Simulation summary

compound; space group; theory; magnetic moment [μ_B/atom]
KTaS2; P63/mmc; DFT (r2SCAN); 0.00